[r2SCAN+rVV10] Tl4ScIn3Se8 [#166]: theoretical density = 7.20 g/cc, cohesive energy = 3.53 eV atom⁻¹, density of states at the Fermi level = 0.013 per eV per atom
[r2SCAN] CsLi5Nb6O12 [#147]: theoretical density = 5.39 g/cc, cohesive energy = 5.87 eV atom⁻¹
[r2SCAN] Tb2CdS4 [Fd-3m]: theoretical density = 5.17 g/cc, signed distance to the hull of all other phases (positive above) = 6 meV per atom [expt.: Tb2CdS4 (Th3P4 type, I-43d): density 5.89 g/cm³ (calculated from X-ray cell)]
[r2SCAN+rVV10] Cs3K3Ba4Ta2O12 [#22]: theoretical density = 6.01 g/cc, signed distance to the hull of all other phases (positive above) = 32 meV per atom, cohesive energy = 5.27 eV atom⁻¹